First-principles data

rev-vdW-DF2 predicts that Zr substituting for one Ru atom at a depth of 1.3 Å in Al-terminated RuAl(100) has a height of Zr above the clean surface's top atoms of -1.31 Å, a displacement of Zr from the lattice site of 0.05 Å, a distance from Zr to the nearest Al of 2.76 Å, a distance from Zr to the nearest Ru of 2.78 Å, a Bader charge of Zr of 1.03 e and a largest displacement of a host atom of 0.30 Å.
rev-vdW-DF2 gives a single Zr_Si defect 3.0 Å beneath the Si-terminated NiSi2(111) surface a height of Zr above the clean surface's top atoms of -2.87 Å, a displacement of Zr from the lattice site of 0.16 Å, a distance from Zr to the nearest Ni of 2.44 Å, a distance from Zr to the nearest Si of 2.74 Å, a Bader charge of Zr of 1.40 e and a largest displacement of a host atom of 0.29 Å.
rev-vdW-DF2 predicts that substitutional Zr at the Ir site 4.4 Å below the Al/Ir-terminated IrAl(110) surface has a height of Zr above the clean surface's top atoms of -4.22 Å, a displacement of Zr from the lattice site of 0.21 Å, a distance from Zr to the nearest Al of 2.77 Å, a distance from Zr to the nearest Ir of 2.78 Å, a Bader charge of Zr of 1.29 e and a largest displacement of a host atom of 0.32 Å.
rev-vdW-DF2 gives Zr_Ni in NiSi(111) (Ni/Si-terminated, site depth 4.0 Å) (indices refer to a cell with b < a < c) (remark: metastable, as a structure with a displaced host atom lies lower) a height of Zr above the clean surface's top atoms of -3.66 Å, a displacement of Zr from the lattice site of 0.46 Å, a distance from Zr to the nearest Si of 2.53 Å, a distance from Zr to the nearest Ni of 2.66 Å, a Bader charge of Zr of 1.20 e and a largest displacement of a host atom of 0.48 Å.